Simulation summary

At the DFT (r2SCAN) level, Tm2Ru2Sn (Fdd2) (remark: 4f moments left out; the magnetic order is undecided) shows a net magnetization of 0.10 μB per atom.

At the DFT (r2SCAN) level, Ta$_{4}$Re$_{4}$C (P4/mmm) shows a net magnetization of 0.00 μB per atom.

According to DFT (r2SCAN), Nd$_{2}$GeO$_{4}$ (C2/m) (remark: 4f moments left out) has a net magnetization of 0.00 μB per atom.

According to r²SCAN+rVV10, GdAg$_{12}$Cd$_{11}$ZnGa$_{11}$Te$_{36}$ (Cm) (remark: the magnetic order is undecided) has a net magnetization of 0.10 μB per atom.

According to DFT (r2SCAN), TcSb$_{2}$ (Pnnm) has a net magnetization of 0.33 μB per atom.

According to DFT (r2SCAN), CaTi$_{3}$SiN$_{2}$ (P4/nmm) (remark: the magnetic order is undecided) has a net magnetization of 0.05 μB per atom.

According to DFT (r2SCAN), Ba$_{2}$Sc$_{2}$O$_{5}$ (Ima2) has a net magnetization of 0.00 μB per atom.

According to DFT (r2SCAN), Ti2KS4 (No. 11) (remark: the magnetic order is undecided) has a net magnetization of 0.14 μB per atom.